First-principles data

Formula & Case & Theory & Remark & Result \\
\hline
adsorbed OOH on Me-amd-precovered (2.5 nm⁻²) Ir(111) & 1.61 nm² cell, Me-amd: N,N'-dimethylacetamidinate & r2SCAN+rVV10//rev-vdW-DF2 & the same calculation in rev-vdW-DF2 missed its lab check on clean surfaces; an adsorbed state may be short-lived & formation energy relative to H$_{2}$O(g) and H$_{2}$(g) 3.06 eV \\
SiClI2 adsorbed on Ni/Si-terminated NiSi(010) (axes b < a < c) & - & optB88-vdW//rev-vdW-DF2 & the same calculation in rev-vdW-DF2 missed its lab check & ΔE$_{form}$ (ref. HCl(g), SiH$_{4}$(g), HI(g), H$_{2}$(g)) -3.81 eV \\